Simulation summary

With DD-PBE0 on HSE06 geometries, we obtain for hafnium-site scandium in ordered Hf0.5Zr0.5O2 (space group Pc) (polar orthorhombic phase, Hf and Zr in alternate (001) planes, charge 0, spin 1/2, about C1 symmetry, nucleus: Sc with 7 O at 2.11 to 2.32 Å, part of the defect, 2.16 Å from the atom with the most spin) (remark: transition-metal guests' couplings missed their lab check; a lower, rearranged state exists) an a_iso(⁴⁵Sc) of -14.0 MHz and an axial ⁴⁵Sc HFC parameter b (A_∥ = A_iso + 2b) of -0.30 MHz.

With HSE06 on r²SCAN geometries, we obtain for As_Ga substitutional defect at a 90° Shockley partial with P core in GaP (space group F-43m) (Burgers vector 1/6⟨112⟩, line along ⟨110⟩, glide plane (111), core structure: glide set, with the double-period reconstruction, one defect per 15.4 Å of line) (remark: the same calculation in r2SCAN missed its lab check in Si; includes the potential of a charged line, which depends on the cell) a dislocation binding energy with the Fermi level at the middle of the band gap, positive if attractive, defect charge +1 in the bulk and -2 at the dislocation core of 1.55 eV.

Calculations on decomposition of adsorbed CH3OH to adsorbed CH3 and adsorbed OH on Ru(10-15) with 8.9 preadsorbed O atoms per nm² (1.35 nm² cell) with r²SCAN+rVV10//rev-vdW-DF2 (remark: not checked against measurements; the layer rearranges into a higher form than its reference, and a lower one may exist; the search may have missed a lower arrangement of the layer) yield an energy change of the surface reaction, each species adsorbed on its own of -0.04 eV.

With PBEsol on rescaled r²SCAN geometries, we obtain for an extra O atom in amorphous Ru70Ta30 (mean over cells, most stable site half filled in equilibrium with ideal triplet O2 gas) (remark: not checked against measurements; the glass itself settled at a site, which makes this unsure; a most stable site has a host atom moved to another place, and a lower one may have been missed; a learned potential made the glass) a gas pressure at 25 °C as log₁₀(p/bar) of -84.2, a gas pressure at 100 °C as log₁₀(p/bar) of -65.4 and a gas pressure at 400 °C as log₁₀(p/bar) of -32.3.

Calculations on the etch step HBr(g) → Br (held as an anion, near the surface but with no covalent bond to it) + H (on 1 O) (HBr splitting its H-Br bond, starting over In and O) on hydroxylated bixbyite In2O3(111), with 3.4 bridging OH per nm² (1.78 nm² cell) with RPBE//r²SCAN+rVV10 (remark: not checked against measurements) yield an energy change on forming the product from the separated reactants of -1.21 eV and an energy change for the same dissociation from isolated reactants to the lowest-energy product found, in any bonding arrangement of -1.28 eV.

Calculations on silicon-site gallium adjacent to silicon-site gallium in zinc-blende Si0.5Ge0.5 (space group F-43m) (an ordered alloy, charge -1, spin 1/2, about C2v symmetry, nucleus: Si with 4 Ge at 2.37 to 2.41 Å, 2.37 Å from the atom with the most spin, mean of 2 alike) with r²SCAN on HSE06 geometries (remark: the cell is far too small for this state) yield an integrated spin magnetization in the atom's Voronoi volume of 0.005 electrons.

With ωB97M-V//r²SCAN+rVV10, we obtain for WCl5 adsorbed on hydroxylated wurtzite ZnO(0001), with 5.6 bridging OH per nm² (coverage 0.92 per nm², reacted: WOCl5 (with O from the surface, on Zn)) (remark: not checked against measurements; the slab has an unscreened polarization field; other products may be lower) an adsorption energy of the reacted state relative to the gas-phase molecule (negative if exothermic) of -4.96 eV.

Calculations on titanium-site molybdenum in rutile (TiO2) (net spin 1 μB at charge +1 and 2 μB at charge 0) with DD-r²SCAN (remark: depends on the cell's size; the host also self-traps holes; such barriers missed their lab check, and real ones can be far lower) yield a classical hole-capture energy barrier from the crossing of the configuration-coordinate curves, initial charge 0 of 1.20 eV and a Marcus barrier for valence-band hole capture by the 0 charge state of 0.81 eV.